Computed values

At the DFT (PBEsol) level, the point defect O$_{i}$ in AlAs (aluminum arsenide) (charge state q = 0) (remark: from a small supercell, whose images affect the defect strongly) shows a minimum oxygen–aluminum separation r$_{min}$ of 1.71 Å, a minimum oxygen–arsenic separation r$_{min}$ of 1.79 Å, a separation of oxygen from its 2nd nearest neighbouring arsenic atom of 2.96 Å, a separation of oxygen from its 2nd nearest neighbouring aluminum atom of 2.96 Å and a distance between O and its 3rd closest Al neighbor of 3.11 Å.
According to r2SCAN meta-GGA, the point defect O$_{N}$ in AlN (aluminum nitride) (q = +1) has a separation between the oxygen atom and each of its 3 nearest aluminum atoms of 1.95 Å, an O–Al stretching force constant for the 3 nearest Al neighbors of 2.4 eV/Å², an interatomic distance r(O–Al) to the 4th closest Al atom of 1.97 Å and a k$_{stretch}$(O–Al) for the 4th nearest Al of 1.8 eV/Å².